barium aluminum niobate (No. 225), antisite Al on the Nb sublattice
functional: r2SCAN with HSE06 band edges
no. of unpaired e⁻ (charge +1): 1

YAg7F12 (No. 2)
functional: r2SCAN shifted to the HSE06 gap
calculated absorption threshold measured from the band-gap energy: 0.03 eV
threshold energy for direct absorption of 10 per micrometer: 1.86 eV
α at 589 nm (direct transitions only): 24 per μm
ideal solar cell efficiency η (thickness L = 0.5 μm, direct absorption): 25.5 %

CuPdIrS4 (Imma), 193Ir Mössbauer spectrum
functional: r²SCAN
ΔEQ(Ir): -1.73 mm/s
EFG tensor eigenvalue Vzz for Ir: -11.2 ×10²¹ V/m²
electric field gradient asymmetry η at the iridium nucleus: 0.13

Ca3Pu2TiN6 (No. 8)
functional: r²SCAN
Js: 0.56 T

MgAl10O16 (No. 160)
functional: r²SCAN
remark: signs depend on the cell's orientation
r51^ion: 0.06 pm/V
r33^ion: 0.06 pm/V
r22^ion: 0.03 pm/V
r13^ion: 0.03 pm/V

Hf2PtAl2 (No. 127)
functional: r²SCAN
electric field gradient asymmetry η at the hafnium nucleus: 0.12
EFG tensor eigenvalue Vzz for Pt: -5.36 ×10²¹ V/m²
electric field gradient asymmetry η at the platinum nucleus: 0.00

Cu2GeO3 (No. 9), hole transport
functional: HSE06 + SOC
thermopower at 600 K for a doping level of 1e+18 cm⁻³: 764 μV K⁻¹
thermopower at 600 K for a doping level of 1e+19 cm⁻³: 566 μV K⁻¹
thermopower at 600 K for a doping level of 1e+20 cm⁻³: 367 μV K⁻¹
thermopower at 600 K for a doping level of 1e+21 cm⁻³: 173 μV K⁻¹

CrPd6Au (No. 123)
functional: r²SCAN
magnitude of the Au quadrupole coupling constant: 30.9 MHz
highest nuclear quadrupole resonance frequency of gold: 15.4 MHz

La2YIr (No. 62)
functional: r²SCAN
EFG tensor eigenvalue Vzz for Ir: 19.6 ×10²¹ V/m²
electric field gradient asymmetry η at the iridium nucleus: 0.87
magnitude of the Ir quadrupole coupling constant: 388 MHz
highest nuclear quadrupole resonance frequency of iridium: 217 MHz

Sr2Ag3AuZn4 (No. 115)
functional: r²SCAN
magnitude of the Au quadrupole coupling constant: 259 MHz
highest nuclear quadrupole resonance frequency of gold: 129 MHz

CsAg2IrCl8 (P-1)
functional: r2SCAN+rVV10
magnitude of ms(Ag) with SOC: 0.21 μ_B
magnitude of ms(Ir) with SOC: 0.03 μ_B
net μ_spin (SOC): 1.04 μB per formula unit

Ti3Te4 (No. 176)
functional: r²SCAN
asymptotic Curie temperature: -32 K

HgAl2O4 (No. 82)
functional: r²SCAN
EFG tensor eigenvalue Vzz for Hg: 22.9 ×10²¹ V/m²
electric field gradient asymmetry η at the mercury nucleus: 0.00
magnitude of the Hg quadrupole coupling constant: 214 MHz
highest nuclear quadrupole resonance frequency of mercury: 107 MHz

Na2Ca3BiO6 (No. 12)
functional: HSE
calculated minimum direct band gap: 1.18 eV
calculated SOC-corrected band gap: 1.10 eV

MgCoNiAl (No. 216)
functional: r2SCAN + SOC
MCA constant: 0.073 MJ/m³
MAE: 0.023 meV per magnetic atom

La3Ir2Cu2Ge4 (Immm), 193Ir Mössbauer spectrum
functional: r²SCAN
ΔEQ(Ir): -0.86 mm/s
EFG tensor eigenvalue Vzz for Ir: -5.58 ×10²¹ V/m²
electric field gradient asymmetry η at the iridium nucleus: 0.17

Te89Ga11 glass
functional: r²SCAN
static dielectric constant ε0: 34.078

Sc4PtGa3 (No. 123)
functional: r²SCAN
EFG tensor eigenvalue Vzz for Pt: -7.08 ×10²¹ V/m²
electric field gradient asymmetry η at the platinum nucleus: 0.00

LaAuO (No. 129)
functional: r²SCAN
electron polaron effective mass: 0.35 m_e

Rh9IrZn2 (P4/mmm)
functional: r²SCAN
EFG tensor eigenvalue Vzz for Ir: -1.51 ×10²¹ V/m²
electric field gradient asymmetry η at the iridium nucleus: 0.00
magnitude of the Ir quadrupole coupling constant: 29.9 MHz
highest nuclear quadrupole resonance frequency of iridium: 14.9 MHz

zinc gallium oxide (No. 74), interstitial Zn, under the most favorable growth conditions for the defect
functional: r2SCAN with HSE06 band edges
remark: further charges may be stable
ΔEf(q = +2) with the Fermi energy at the VBM: -2.06 eV
ΔEf(q = +1) with the Fermi energy at the VBM: 1.19 eV

Ti3Sn7O20 (No. 65), substitutional Al on the Sn site, 2c site (0.5, 0, 0.5), most favorable growth conditions for this defect
functional: r2SCAN with HSE06 band edges
remark: further charges may be stable
ΔEf(q = 0) with the Fermi energy at the VBM: 2.08 eV

CsAt2F (No. 123)
functional: r2SCAN+rVV10 shifted to the HSE06 gap
α at 589 nm (direct transitions only): 0.60 per μm
ideal solar cell efficiency η (thickness L = 0.5 μm, direct absorption): 12.1 %

Y3IrPt2In3 (No. 189)
functional: r²SCAN
EFG tensor eigenvalue Vzz for Pt: 31.1 ×10²¹ V/m²
electric field gradient asymmetry η at the platinum nucleus: 0.00